Computed values

Ge1 O4 Si1 (space group #9) (lattice fixed to that of SnSiO4) was studied in PBEsol (remark: doubtful), where its hole mass (harmonic mean over directions) equals 4.661 m_e. Al1 Ga1 O3 (space group #4) (under uniaxial strain of -0.75% in the [100] direction) was studied in PBEsol (remark: doubtful), where its hole mass (harmonic mean over directions) equals 3.889 m_e. Within PBE, Al2PAs (space group R3m) (-3% biaxial strain in the (0001) plane) is found to have a hole mass (harmonic mean over directions) of 0.320 m_e, an energy relative to the unstrained cell of 21.83 meV/atom and a mean in-plane stress, positive in tension of -5.466 GPa. Within PBEsol, Ge2 Mg1 O6 Zn1 (space group #146) is found to have a hole mass (harmonic mean over directions) of 2.192 m_e, a shear modulus (Hill average) of 80.64 GPa, a Young's modulus (Hill average) of 210.1 GPa, an elastic constant C11 of 353.9 GPa and an elastic constant C12 of 147.0 GPa. GaAlN2 (space group P3m1) (-3% biaxial strain in the (0001) plane, other dimensions held) was studied in PBE, where its hole mass (harmonic mean over directions) equals 0.685 m_e, its energy relative to the unstrained cell equals 31.65 meV/atom and its mean in-plane stress, positive in tension equals -15.94 GPa. γ-Ge3N4 (space group Fd-3m) was studied in PBEsol (remark: doubtful), where its hole mass (harmonic mean over directions) equals 0.755 m_e. W2Mo2SSe7 (space group Pm) (+4.5% biaxial strain in the (001) plane, other dimensions held) was studied in PBE+D3(BJ), where its hole mass (harmonic mean over directions) equals 0.728 m_e, its energy relative to the unstrained cell equals 52.53 meV/atom and its mean in-plane stress, positive in tension equals 9.003 GPa. Within PBEsol, Ge2 N4 Si1 (space group #6) ((001)-plane biaxial strain: +2%) (remark: doubtful) is found to have a hole mass (harmonic mean over directions) of 1.374 m_e and an energy relative to the unstrained cell of 10.51 meV/atom. Within PBE, In1 N5 Sc4 (space group #71) (biaxially strained by +1.6% in the (010) plane, cell otherwise fixed) is found to have a hole mass (harmonic mean over directions) of 0.434 m_e, an energy relative to the unstrained cell of 7.721 meV/atom and a mean in-plane stress, positive in tension of 6.516 GPa. YAl3N4 (space group C2/m) was studied in PBEsol, where its hole mass (harmonic mean over directions) equals 0.531 m_e. Within revPBE, C2 Ga1 Ta1 (space group #186) is found to have a hole mass (harmonic mean over directions) of 3.528 m_e. Within PBEsol, Ca2 Ga1 N4 Ta1 (space group #99) (remark: doubtful) is found to have a hole mass (harmonic mean over directions) of 0.790 m_e. Within r2SCAN+rVV10, Al1 In2 P1 Sb2 (space group #44) is found to have a hole mass (harmonic mean over directions) of 0.114 m_e. Al2 Ga1 In3 N6 (space group #8) ((100)-plane biaxial strain: -1%) was studied in PBE+D3, where its hole mass (harmonic mean over directions) equals 0.340 m_e. Ga5PAs4 (space group I-4) was studied in LDA, where its hole mass (harmonic mean over directions) equals 0.108 m_e. Within LDA, Cs2 Fe1 Ga1 S4 (space group #5) ((001)-plane biaxial strain: +1.5%) (remark: doubtful) is found to have a hole mass (harmonic mean over directions) of 2.686 m_e. Cd1 Mg1 O6 Sn2 (space group #146) (at a pressure of 2.5 GPa) was studied in LDA, where its hole mass (harmonic mean over directions) equals 2.051 m_e. Within AM05, In1 N6 Sc2 Y3 (space group #8) is found to have a hole mass (harmonic mean over directions) of 0.388 m_e. Within TPSS, a two-dimensional (2D) nanosheet of In1 S1 (uniaxially strained in-plane by +1.5%, normal to a shortest lattice vector) (remark: doubtful) is found to have a hole mass (harmonic mean over directions) of 3.361 m_e. Mg6 S5 Se1 (space group #156) ((10-10)-plane biaxial strain: +1%) was studied in LDA, where its hole mass (harmonic mean over directions) equals 0.629 m_e. Al1 Hg1 In1 Te4 (space group #82) was studied in PBE+D3(BJ), where its hole mass (harmonic mean over directions) equals 0.203 m_e. periclase (MgO) (uniaxially strained by +1.5% along [110], zero transverse strain) was studied in PW91, where its hole mass (harmonic mean over directions) equals 0.850 m_e, its energy relative to the unstrained cell equals 2.210 meV/atom and its uniaxial stress, positive in tension equals 4.729 GPa. Within LDA, Al1 Lu1 O5 Zr1 (space group #38) (at a pressure of 6 GPa) is found to have a hole mass (harmonic mean over directions) of 1.744 m_e. chalcopyrite AgAlTe2 was studied in PBE, where its hole mass (harmonic mean over directions) equals 0.247 m_e. Within PBEsol, Ba2 O6 Te1 Zn1 (space group #225) ((001)-plane biaxial strain: +2%) (remark: doubtful) is found to have a hole mass (harmonic mean over directions) of 1.122 m_e. Within PBEsol, Cd1 Mg1 O10 Zn8 (space group #156) (under uniaxial strain of +1% in the [1-100] direction) (remark: doubtful: the gap is so narrow that the bands may be inverted) is found to have a hole mass (harmonic mean over directions) of 0.715 m_e. t-ZrO2 ((110)-plane biaxial strain: -3.6%) was studied in BLYP (remark: doubtful), where its hole mass (harmonic mean over directions) equals 1.107 m_e. A two-dimensional (2D) nanosheet of Ga1 Te1 (uniaxially strained in-plane by +6%, normal to a shortest lattice vector) was studied in PBE, where its hole mass (harmonic mean over directions) equals 1.360 m_e, its energy relative to the unstrained cell equals 19.91 meV/atom and its uniaxial stress, positive in tension equals 2.823 N/m. Ga1 N4 Nb1 Sr2 (space group #99) was studied in PBEsol (remark: doubtful), where its hole mass (harmonic mean over directions) equals 0.713 m_e. MgLaYO4 (space group I4mm) was studied in PBE (remark: doubtful), where its hole mass (harmonic mean over directions) equals 1.605 m_e. Within PBE, Al1 In1 N2 (space group #160) (under uniaxial strain of +1.6% in the [0001] direction) is found to have a hole mass (harmonic mean over directions) of 0.253 m_e, an energy relative to the unstrained cell of 3.022 meV/atom and a uniaxial stress, positive in tension of 4.669 GPa. As3 Ga4 P1 (space group #121) was studied in TASK, where its hole mass (harmonic mean over directions) equals 0.164 m_e.